DFT results

monoclinic V$_6$CP$_2$ in C2/m, no. 12 by r²SCAN => shortest V–C distance 2.03 Å, shortest V–P distance 2.34 Å
tetragonal Y$_3$ScMg$_4$ in P4/mmm, no. 123 by r²SCAN => free-carrier plasma energy without interband screening 3.51 eV, lowest volume plasmon energy E$_p$ 11.64 eV, plasmonic quality factor −ε$_1$/ε$_2$ at 633 nm 0.15, opaque-surface solar absorptance α$_{sol}$ 44 %, fraction of daylight transmitted by a 10-nm-thick film 28 %, hyperbolic bandwidth 0.00 eV
hexagonal Y166 in P6/mmm by r²SCAN => elastic constant C$_{11}$ 110 GPa, elastic constant C$_{12}$ 23.2 GPa, elastic constant C$_{13}$ 27.9 GPa, elastic constant C$_{33}$ 149 GPa, elastic constant C$_{44}$ 49.0 GPa
monoclinic Na$_2$WTe$_4$O$_{12}$ in C2/c, no. 15 by r²SCAN => bulk elastic modulus 39 GPa
orthorhombic LaIr$_2$In$_5$ in Immm, no. 71 by r²SCAN => E$_{form}$ -0.46 eV atom⁻¹
monoclinic CaSnSiS$_4$ in P2$_1$/m, no. 11 by r²SCAN+rVV10 => density ρ 3.27 g/cc
tetragonal MoPd$_3$Pt$_4$ in I4/mmm, no. 139 by r²SCAN => mean imaginary dielectric constant ε₂ due to interband transitions at wavelengths of 800 to 2500 nm 85
orthorhombic Mn$_3$C (trimanganese carbide) in Pnma, no. 62 by r²SCAN => Bader volume averaged over Mn sites 11.0 Å3, Bader volume averaged over C sites 10.0 Å3
monoclinic BaScBi$_2$ in C2/m, no. 12 by r²SCAN+rVV10 => N(E$_F$) 0.28 per eV per atom
orthorhombic Sr$_2$UN$_3$ in Fddd, no. 70 by r²SCAN => E$_{form}$ -1.39 eV atom⁻¹
triclinic C$_{12}$H$_{32}$CuF$_2$N$_4$O$_4$ in P$\bar{1}$, no. 2 by r²SCAN+rVV10 => carbon 2p occupation number per atom 2.8, C 2p-band center vs. VBM (occupied states) -5.87 eV, oxygen 2p occupation number per atom 4.9, O 2p-band center vs. VBM (occupied states) -4.71 eV, fluorine 2p occupation number per atom 5.7, F 2p-band center vs. VBM (occupied states) -3.50 eV
rhombohedral Mg$_3$RuO$_6$ in R$\bar{3}$, no. 148 by r²SCAN => net magnetization 0.20 μB/atom
NiPdF6 in Fm-3m by r²SCAN+U => atomic volume 14.6 Å³ per atom
monoclinic La$_3$Cu$_2$In$_3$ in C2/m, no. 12 by r²SCAN => Bader volume averaged over La sites 25.2 Å3, Bader volume averaged over Cu sites 19.2 Å3, Bader volume averaged over In sites 31.2 Å3
cubic Y$_4$RuAg in F$\bar{4}$3m, no. 216 by r²SCAN => number of electrons outside the atoms per formula unit 0.11
hexagonal Hf$_4$C$_2$BiSb in P$\bar{6}$m2, no. 187 by r²SCAN => average net Bader charge per Hf atom 1.67 e, average net Bader charge per C atom -2.30 e, average net Bader charge per Bi atom -0.96 e, average net Bader charge per Sb atom -1.13 e
orthorhombic La$_7$In$_3$ in Immm, no. 71 by r²SCAN => Drude plasma frequency 2.27 eV, rms band velocity at the Fermi level 2.55 ×10⁵ m/s, figure of merit ρ$_{0λ}$ 26.7 ×10⁻¹⁶ Ω m², plasma frequency along the direction where it is lowest 1.76 eV, maximum plasma frequency 2.68 eV, ρλ along the most favorable axis 20.7 ×10⁻¹⁶ Ω m²
triclinic Cs$_2$V$_2$O(PO$_4$)$_2$ in P$\bar{1}$, no. 2 by HSE => computed energy gap 3.82 eV
NaRa2ReO6 in Fm-3m by HSE => computed energy gap 3.35 eV
monoclinic CsCeP$_4$O$_{12}$ in P2$_1$, no. 4 by r²SCAN+U => principal EFG component V$_{zz}$ at the Cs site -5.16 ×10²¹ V/m², EFG asymmetry (Cs) 0.92, size of the Cs NMR quadrupolar coupling C$_Q$ 0.428 MHz, highest Cs NQR frequency 0.083 MHz
Ba8PdPtAg2 in P2/m by r²SCAN => average net Bader charge per Ba atom 0.89 e, average net Bader charge per Pd atom -1.84 e, average net Bader charge per Pt atom -2.01 e, average net Bader charge per Ag atom -1.65 e
rhombohedral YRh$_4$Al$_3$ in R$\bar{3}$m, no. 166 by r²SCAN => Im ε$_{inter}$ at ħω = 0.5 eV 22, Im ε$_{inter}$ at ħω = 0.75 eV 24, Im ε$_{inter}$ at ħω = 1 eV 31, Im ε$_{inter}$ at ħω = 1.25 eV 34, Im ε$_{inter}$ at ħω = 1.5 eV 27, Im ε$_{inter}$ at ħω = 2 eV 17
Ba2AuZn3Al4 in P-4m2 by r²SCAN => Bader volume averaged over Ba sites 26.3 Å3, Bader volume averaged over Au sites 31.7 Å3, Bader volume averaged over Zn sites 24.0 Å3, Bader volume averaged over Al sites 17.5 Å3
monoclinic KBeTiTe$_3$ in P2$_1$/m, no. 11 by r²SCAN+rVV10 => density of states at the Fermi level with spin-orbit coupling 0.11 per eV per atom